At the r2SCAN0+SOC level, Ta₄Os₂NiPdSn₄ (I4̄) (biaxially strained by -1.5% in the (001) plane) shows a calculated smallest direct gap of 1.946 eV.